Computed values

Calculations on an In atom (bonded to 5 O; to 6 O without the defect; 2.64 Å from the defect) at an O vacancy (charge 0; the missing O was bonded to 3 In and 1 Zn; nearest metals Zn at 1.7 Å, In at 1.8 Å, In at 2.6 Å, In at 3.1 Å and In at 3.3 Å) in a-InGaZnO4 obtained at a quenching rate of 3 K ps⁻¹ with HSE06 on r²SCAN geometries (remark: such values missed their lab check, which had only other elements; a learned potential made the glass) yield a QCC C_Q for In-115 of -112 MHz.
With DFT-r2SCAN, we obtain for an In atom (with a share of the trapped electrons; neighbours O at 2.17, 2.21, 2.25 and 2.26 Å; nearest metal Ga at 2.75 Å; 1.69 Å from the defect) at an O vacancy (charge 0; the missing O was bonded to 1 In, 1 Ga and 1 Zn; nearest metals Ga at 1.5 Å, In at 1.7 Å, Zn at 2.0 Å, Ga at 3.1 Å and Zn at 3.5 Å) in amorphous In-Ga-Zn oxide (In:Ga:Zn = 2:1:1) (remark: such values missed their lab check, which had only other elements; a learned potential made the glass) a QCC C_Q for In-115 of 239 MHz and a quadrupolar asymmetry parameter ηQ of 0.59.